We ran r²SCAN on Zr3Co2In3 (P-62m) and found that its D(E) averaged from about 0.2 eV below to about 0.2 eV above EF is 0.481 states/eV per atom.
When Hf2C (P42/mnm) is calculated with AM05+SOC, the D(E) averaged from about 0.2 eV below to about 0.2 eV above EF is 0.591 states/eV per atom.
When Pd₄ZnCuAl₂ (Cmmm) is calculated with HSE, the D(E) averaged from about 0.2 eV below to about 0.2 eV above EF is 0.274 states/eV per atom.
We ran BEEF-vdW on SrHgSn (P6₃mc) ([0001] axis strained uniaxially by -2%) and found that its D(E) averaged from about 0.2 eV below to about 0.2 eV above EF is 0.189 states/eV per atom, its E(ε) − E(0) is 1.206 meV atom⁻¹ and its axial stress under uniaxial loading (tensile positive) is -0.610 GPa.
We ran HSE on Sc₂SbBi (P6₃/mmc) (ε_biax = +1.5% in the (0001) plane) and found that its D(E) averaged from about 0.2 eV below to about 0.2 eV above EF is 0.142 states/eV per atom, its E(ε) − E(0) is 4.067 meV atom⁻¹ and its average in-plane stress (σxx + σyy)/2 (tensile > 0) is 1.569 GPa.
We ran WC on AlSc2Zr (P4/mmm) (on the lattice of MgSc2Zr) and found that its D(E) averaged from about 0.2 eV below to about 0.2 eV above EF is 1.060 states/eV per atom and its avg. Fermi velocity vF is 2.376 10⁵ m/s.
When Y₃N₂ (R-3m) (fixed Sc₃N₂ cell) is calculated with r2SCAN+SOC, the D(E) averaged from about 0.2 eV below to about 0.2 eV above EF is 0.560 states/eV per atom.
We ran GGA-PBEsol on PdZn₇ (Fm-3m) and found that its D(E) averaged from about 0.2 eV below to about 0.2 eV above EF is 0.236 states/eV per atom.
When TiNb₂Mo₃ (Cmm2) (ε_biax = +2.4% in the (100) plane) is calculated with r²SCAN, the D(E) averaged from about 0.2 eV below to about 0.2 eV above EF is 1.029 states/eV per atom, the E(ε) − E(0) is 18.94 meV atom⁻¹ and the average in-plane stress (σxx + σyy)/2 (tensile > 0) is 7.112 GPa.
We ran r2SCAN+D3(BJ) on Zn₅Cu₄ (I4/mmm) and found that its D(E) averaged from about 0.2 eV below to about 0.2 eV above EF is 0.200 states/eV per atom.
We ran BLYP on PdAuAgIn (Pmmm) (fixed PdAuCuIn cell) and found that its D(E) averaged from about 0.2 eV below to about 0.2 eV above EF is 0.391 states/eV per atom and its avg. Fermi velocity vF is 7.806 10⁵ m/s.
We ran rSCAN on WIrCu (P4/nmm) (fixed RuIrCu cell) and found that its D(E) averaged from about 0.2 eV below to about 0.2 eV above EF is 0.617 states/eV per atom.